DFT results

| Crystal | Space group | System | Functional | Result |
|---|---|---|---|---|
| GeSiC3 | Cm, #8 | boron replacing carbon (B(C)) (site 6 of 6), 1 out of 18 | DFT-LDA | N(E) within ~0.4 eV of E_F 0.078 states/eV per atom |
| MgSn2As2 | R-3m, #166 | - | r2SCAN meta-GGA | E_form -0.3 eV atom⁻¹ |
| LiBaInCl6 | P312, #149 | - | r2SCAN+SOC | CBM effective mass 0.74 m_0 |
| In2HfSiO7 | Cm, #8 | - | GGA-PBEsol | G_H 42.57 GPa; VRH Young's modulus 114.5 GPa; Poisson's ratio (Voigt–Reuss–Hill average) 0.345; longitudinal wave velocity of the polycrystalline aggregate 5.420 km/s; v_t (polycrystal) 2.638 km/s |
| TaPtCuZn | F-43m, #216 | (110) face, film thickness 17.4 Å | r2SCAN meta-GGA | WF 4.7 eV |
| Ti10Ge3Si3 | Amm2 | neutral Si vacancy (site 2 of 2), 32-atom cell | HSE06 hybrid DFT | N(E) within ~0.4 eV of E_F 0.532 states/eV per atom |
| InGa2As2Sb | Imm2 | (100) surface, 4.2 Å film | r2SCAN meta-GGA | electron affinity χ 3.7 eV |
| Sn2AsTe | R-3m, #166 | - | r2SCAN meta-GGA | a-axis length 4.227 Å; c-axis lattice parameter 21.35 Å |